crystal, symmetry, method, density [g/cm³], energy above competing phases [meV/atom], cohesive energy [eV/atom], states at Fermi level [per eV per atom]
LaMnCuGe2, #119, r2SCAN, 7.06, 18, 4.37, 0.39